{"formula": "monoclinic BaSn3S4", "sg": "Pm", "xc": "G₀W₀@r2SCAN, before the exciton", "one-shot GW bandgap before subtracting the exciton binding energy [eV]": 1.51}
{"formula": "(110) L12 Fe3Ga surface", "xc": "DFT-r2SCAN", "work function [eV]": 4.13}
{"formula": "cubic Fe14AlGe", "sg": "Pm-3m", "xc": "DFT-r2SCAN", "magnetic moment per atom [Bohr magnetons per atom]": 2.25}
{"formula": "AgCr2S4", "sg": "Fd-3m", "xc": "PBEsol+DMFT at 600 K with a fixed double counting", "magnetic-ion contribution to the states at the poorer edge of the DMFT gap (0 if there is no gap or a wide band sets it) [%]": 0.00, "DMFT lasting moment m averaged over the Cr sites [μ_B]": 2.99}
{"formula": "(100) orthorhombic Y3Si surface", "sg": "Pnma", "xc": "DFT-r2SCAN", "surface formation energy [J/m2]": 1.32}
{"formula": "rhombohedral Zr4PbC3", "sg": "R-3m", "xc": "DFT-r2SCAN", "ratio of the DOS at EF to the average DOS on the fuller side": 0.64, "electronic density of states (DOS) averaged over the fuller side [per eV per atom]": 0.49}
{"formula": "monoclinic MgCo3O6", "sg": "C2/m", "xc": "DFT-r2SCAN", "V/N [A^3/atom]": 9.7}
{"formula": "orthorhombic Cu3ScO6", "sg": "Cmmm", "xc": "DFT-HSE06", "theoretical smallest direct band-gap energy Eg,dir [eV]": 1.83, "ρ_calc [g cm⁻³]": 5.47, "decomposition energy (negative if stable) [meV per atom]": 227}
{"formula": "tetragonal Cu4TiS4", "sg": "I-42m", "xc": "DFT-HSE06", "theoretical E_gap [eV]": 2.38}
{"formula": "hexagonal AlTa3O9", "sg": "P-6c2", "xc": "DFT-HSE06", "theoretical E_gap [eV]": 5.78}
{"formula": "monoclinic Rb8Co3O8", "sg": "C2/m", "xc": "DFT-r2SCAN", "ρ_calc [g cm⁻³]": 3.68, "decomposition energy (negative if stable) [meV per atom]": 6, "cohesive energy per atom [eV per atom]": 3.66}
{"formula": "Si2BP", "sg": "I-42d", "case": "(213) surface", "xc": "DFT-r2SCAN", "remark": "may be polar", "surface formation energy [J/m2]": 1.85}